DFT results

Formula  Case  Functional  Remark  Result
a C dangling bond (backed by three Si) near the interface of SiO2 on the polar faces of 4H-SiC  0.8 Å into the 4H-SiC from interface 2, the C face, (000-1), of 4H-SiC against SiO2, total charge 0, reaction: C-F → bare C + F in a nearby bond  HISS  one path at one site in one model; a lower spin state wasn't relaxed; not checked against measurements  forward barrier 4.85 eV
Si dangling bond (Si₂O back-bonds) near the interface of SiO2 with Si0.75Ge0.25(001) strained to the Si lattice  0.7 Å into the Si0.75Ge0.25 from interface 2, total charge 0, reaction: Si-F → bare Si + F in a nearby bond  HSE06  one path at one site in one model; a lower spin state wasn't relaxed; not checked against measurements  forward barrier 2.92 eV; reverse barrier 0.82 eV
Si dangling bond with two Si and one O back bonds near the Si(001)/Al2O3 interface  0.6 Å into the Si from interface 2, the lower (001) face of Si against Al2O3, total charge 0, reaction: Si-F + H2O → Si-OH + HF  r²SCAN  one path at one site in one model; an end point may not be fully relaxed; not checked against measurements  forward barrier 1.96 eV
Ge dangling bond with two Ge and one O back bonds near the Ge(001)/Al2O3 interface  0.9 Å into the Ge from interface 1, the upper (001) face of Ge against Al2O3, total charge 0, reaction: Ge• + HCl → Ge-Cl + H  HISS  one path at one site in one model; the released atom ends up bonded, not free; not checked against measurements  forward barrier 0.30 eV; reverse barrier 1.35 eV; reaction energy (final less initial state) -1.04 eV
Si dangling bond (Si₂Ge back-bonds) near the interface of SiO2 with Si0.5Ge0.5(001) strained to the Si lattice  0.8 Å into the Si0.5Ge0.5 from interface 2, total charge 0, reaction: Si-H + NH3 → Si-NH2 + H2  HSE06  one path at one site in one model; may include a change elsewhere in the stack; not checked against measurements  forward barrier 0.89 eV; reverse barrier 0.90 eV; reaction energy (final less initial state) -0.01 eV
a regular Si-O bond near the interface of HfO2/SiO2 on Si(110)  1.0 Å into the amorphous SiO2 from interface 1, the upper (110) face of Si against SiO2, total charge 0, reaction: among the atoms of Si-O + H2O, a step that breaks O-H and forms O-H, O-Hf and Si-O  HSE06  one path at one site in one model; a more direct path may be much lower; an end point may not be fully relaxed; may include a change elsewhere in the stack; not checked against measurements  forward barrier 0.69 eV; reverse barrier 0.36 eV
regular Si–O bond near the interface of a HfO2/SiO2/Si0.75Ge0.25(001) stack (Si0.75Ge0.25 strained to Si)  0.5 Å into the amorphous SiO2 from interface 1, the upper (001) face of Si0.75Ge0.25 against SiO2, total charge 0, reaction: Si-O + HCl → Si-Cl + H-O  r²SCAN  one path at one site in one model; not checked against measurements  forward barrier 0.71 eV; reverse barrier 0.65 eV; reaction energy (final less initial state) 0.06 eV
oxygen vacancy (V_O) close to the interface of SnO(001) with amorphous Al2O3  2.7 Å into the amorphous Al2O3 from interface 1, total charge 0, reaction: the O vacancy + H2 → 2 H on its cations  HISS  one path at one site in one model; not checked against measurements  forward barrier 0.50 eV